First-principles data

| compound | symmetry | system | expt. | method | remark | electron effective mass [m_e] |
|---|---|---|---|---|---|---|
| thallium bismuth disulfide | R-3m | - | - | RPBE | - | 0.20 |
| ordered InSe₀.₅S₀.₅ | P-6m2 | - | - | PBE+D3 | - | 0.10 |
| ordered Na₁.₅Li₁.₅As | P3m1 | - | - | r2SCAN meta-GGA | - | 0.16 |
| titanium(IV) oxide | P3₁21 | -0.5% uniaxial strain along [0001] | unstrained TiO2 (anatase, I41/amd): electron mass = 1 m_e (smallest effective mass, slightly oxygen-deficient) | DFT-LDA | - | 1.16 |
| ordered Hf₀.₇₅Ti₀.₂₅O₂ | I-42m | - | - | GGA-PBEsol | - | 2.92 |
| Tl₂BiAsSnS₆ | P3 | - | - | r2SCAN meta-GGA | - | 0.41 |
| YLuSi₂O₇ | C2 | - | - | GGA-PBEsol | - | 0.49 |
| lead zirconate titanate 50/50 | P4/mmm | - | - | PBE+U | doubtful | 0.91 |
| magnesium cadmium gallium oxide MgCdGa₄O₈ | F-43m | +2% uniaxial strain along [110] | - | AM05 | - | 0.24 |
| cubic gallium mononitride | - | +0.75% uniaxial strain along [001] | unstrained GaN (zincblende, F-43m): electron mass = 0.15 m_e | GGA-PBE | - | 0.14 |
| WMoSe₂Te₂ | Imm2 | +1% uniaxial strain along [001] | - | GGA-PBE | - | 0.52 |
| Lu2GaAlO6 | R3 | - | - | r2SCAN meta-GGA | - | 0.40 |
| BiSbSe₂Te | - | freestanding sheet | - | GGA-PBEsol | - | 0.10 |
| tungsten chromium oxide WCr₃O₁₂ | Pm | - | - | r²SCAN+rVV10 | - | 1.99 |
| 21R-carborundum | - | - | SiC (α, wurtzite, P63mc): electron mass = 0.6 m_e | GGA-PBE | - | 0.52 |
| GaB₃N₃As | Cm | - | - | BLYP | - | 0.83 |
| SrPbTi2O6 | P4mm | - | - | r2SCAN meta-GGA | doubtful | 0.69 |
| GaAl₂B₃N₆ | Cm | -3% uniaxial strain along [100] | - | GGA-PBEsol | - | 0.60 |
| CuPt-ordered In₀.₅Ga₀.₅P | R3m | +1% uniaxial strain along [0001] | In0.5Ga0.5P (partially ordered, R3m): electron mass = 0.08 m_e (film, from linear shift of interface free-electron to acceptor line in GaAs/In0.5Ga0.5P heterostructure, magneto-photoluminescence) | WC | - | 0.07 |
| copper indium phosphorus selenide | - | freestanding sheet | - | GGA-PBEsol | - | 0.16 |
| LaLuTaNbO₈ | P2 | - | - | LAK | - | 2.88 |
| ordered Cd₀.₂Zn₀.₈S | R3m | -1.2% biaxial strain in the (10-10) plane | - | GGA-PBE | - | 0.17 |
| Zn₃S₂Se | I-4m2 | -1.5% biaxial strain in the (001) plane | - | GLLB-SC | - | 0.17 |
| gallium monoselenide | - | freestanding sheet, +1.5% uniaxial strain along a shortest lattice vector, other dimensions held | - | r2SCAN meta-GGA | - | 0.16 |